Zr3TiN (space group Pm-3m, cubic) by HSEsol+SOC -> calculated band gap 0.0 eV
SrTaPt (space group P4/nmm, tetragonal) by HSE12s -> calculated band gap 0.0 eV